Compound	Symmetry	Theory	net magnetization [μB/atom]
Lu2AuO2F3	#12	DFT-HSE06	0.00